{"compound": "Fe4Pt", "space_group": "I4/m, tetragonal", "method": "DFT (r2SCAN)", "net moment [μB/atom]": 2.38}